{"formula": "4H-SiC", "sg": "P6_3mc, no. 186", "case": "Ta incorporated on the Si sublattice, 4H polytype, charge -1, spin 1, on the quasi-cubic site of Si, about C3v symmetry, nucleus: Ta with 5 C at 2.07 to 2.77 Å, part of the defect and with the most spin", "xc": "r2SCAN on HSE06 geometries", "remark": "transition-metal guests' couplings missed their lab check; the orbital term is left out, and may be large; the isotropic part lacks core polarization; in a test radical the isotropic part was over 25% off the all-electron value", "¹⁸¹Ta anisotropic hyperfine parameter b (A∥ = a + 2b) [MHz]": 11.1}
{"formula": "zinc-blende GaP", "sg": "F-43m", "case": "Ta on Ga's site, charge 0, spin 1, about Td symmetry, nucleus: Ta with 4 P at 2.42 to 2.43 Å, part of the defect and with the most spin", "xc": "DD-PBE0 on HSE06 geometries", "remark": "transition-metal guests' couplings missed their lab check; the orbital term is left out, and may be large; the isotropic part lacks core polarization", "¹⁸¹Ta anisotropic hyperfine parameter b (A∥ = a + 2b) [MHz]": 0.00}